First-principles data

α-MnO2, for T = 300 K by r²SCAN+U -> κ_L along a in a single 100 nm grain 13 W/mK, lattice contribution to the thermal conductivity along b within one grain of size 100 nm 13 W/mK, intragranular κ_lat along the c axis (grain size 100 nm) 54 W/mK
ZrGeTe4 [Cmc21] by r²SCAN+rVV10 -> nearest-neighbour bond length d(Ge–Te) 2.68 Å, NN Te–Te separation 2.74 Å, nearest-neighbour bond length d(Zr–Ge) 2.86 Å
BiInTe3 [P21/m] by r²SCAN+rVV10 (remark: has imaginary modes) -> min. phonon freq. (imag. as negative) -12 1/cm, upper limit of the phonon spectrum 209 1/cm
Ga4SnO8 [C2/m] by DFT-r2SCAN -> wavenumber of the most intense infrared band 454 1/cm, absolute infrared intensity of the most intense band 1742 km/mol, IR intensity summed over all modes 8486 km/mol, highest longitudinal-optic (LO) polar mode frequency 772 1/cm
Ag2BeSnTe4 [I-42m], at 300 K by r²SCAN+rVV10 -> 50% thermal conductivity accumulation frequency at 100 nm grain size 35 1/cm, 90% thermal conductivity accumulation frequency at 100 nm grain size 64 1/cm
VSe2F5 [P-1] by r²SCAN+U+rVV10 -> nearest-neighbour bond length d(V–F) 1.75 Å, NN Se–Se separation 2.40 Å
FeGe4P4 [P1] by DFT-r2SCAN (remark: signs depend on the cell's orientation) -> piezoelectric charge coefficient d21 -0.3 pC/N, piezoelectric charge coefficient d22 1.1 pC/N, piezoelectric charge coefficient d23 0.2 pC/N, piezoelectric charge coefficient d24 -0.1 pC/N, piezoelectric charge coefficient d25 0.6 pC/N, piezoelectric charge coefficient d26 0.7 pC/N
Mg2CdTe3 [Cc] by r²SCAN+rVV10 -> E_hull 2 meV/atom, cohesive energy per atom 2.94 eV per atom, mass density 4.46 g/cm3, energy of formation including the spin-orbit interaction -0.847 eV per atom